Computed values

| formula | system | functional | remark | result |
|---|---|---|---|---|
| bare TiN(100) | reaction MoO2Cl2 → MoO2Cl* + Cl*, 1.16 nm² cell, gas at 10 Pa | transition-state theory on rev-vdW-DF2//r2SCAN+rVV10 | this method missed its lab check on sticking probabilities | Arrhenius activation energy referenced to the adsorbed state at 250 °C 0.90 eV; decadic logarithm of the rate coefficient in s⁻¹ for reaction out of the adsorbed state at 250 °C 4.0; log10 of the rate constant of the reverse reaction in s⁻¹ at 250 °C 9.5; log10 of the forward rate per site in s⁻¹ at 250 °C, ignoring the reverse reaction 3.8 |
| amorphous Al$_2$O$_3$ surface with an OH density of 7.2 nm⁻² | reaction O-H* + MoCl5 → O-MoCl4* + HCl at a full inhibitor layer of bis(dimethylamino)dimethylsilane (bound by SiMe2(NMe2)2 + H* → SiC4H12N* + C2H7N; 1.8 per nm²), less one molecule per cell,, 1.11 nm² supercell, gas pressure 10 Pa | transition-state theory on r2SCAN+rVV10 | not checked against measurements; one patch of a glass that a learned potential made; the slab has a lower form; with estimated vibrations | Arrhenius activation energy referenced to the adsorbed state at 400 °C 0.53 eV; log10 of the frequency factor for reaction of the adsorbed molecule in s⁻¹ at 400 °C 13.2; decadic logarithm of the rate coefficient in s⁻¹ for reaction out of the adsorbed state at 400 °C 9.2; log10 of the rate constant of the reverse reaction in s⁻¹ at 400 °C 8.9; log10 of the reactive sticking coefficient at 400 °C 0.0 |
| model native oxide of Cu: Cu$_2$O(100), bridging OH coverage 5.6 per nm² | reaction C2H3O2* + H2O → AcOH + OH* at a full inhibitor layer of acetic acid (bound by AcOH + OH* → C2H3O2* + H2O; 5.6 per nm²), 1.43 nm² supercell, gas pressure 10 Pa | transition-state theory on optB88-vdW//r2SCAN+rVV10 | r2SCAN+rVV10 missed its lab check on layers' densities and losses; the reference surface relaxed to a lower form; the top comes before the co-reactant splits | Arrhenius activation energy referenced to the adsorbed state at 250 °C 0.82 eV; decadic logarithm of the rate coefficient in s⁻¹ for reaction out of the adsorbed state at 250 °C 4.5; log10 of the rate constant of the reverse reaction in s⁻¹ at 250 °C 2.9; log10 of the reactive sticking coefficient at 250 °C -9.5 |
| amorphous HfO$_2$ surface with an OH density of 6.7 nm⁻² | reaction O-H* + Ru(EtCp)2 → O-Ru(EtCp)* + EtCpH (Ru(EtCp)2 = bis(ethylcyclopentadienyl)ruthenium) at a full inhibitor layer of acetic acid (bound by AcOH + OH* → C2H3O2* + H2O; 6.7 per nm²), less one molecule per cell,, 1.19 nm² supercell, gas pressure 10 Pa | transition-state theory on optB88-vdW//r2SCAN+rVV10 | not checked against measurements; a surface atom is drawn up, over an unknown barrier; an unconfirmed saddle; one patch of a glass that a learned potential made; with estimated vibrations | Arrhenius activation energy referenced to the adsorbed state at 250 °C 2.29 eV; decadic logarithm of the rate coefficient in s⁻¹ for reaction out of the adsorbed state at 250 °C -9.6; log10 of the reactive sticking coefficient at 250 °C -21.3 |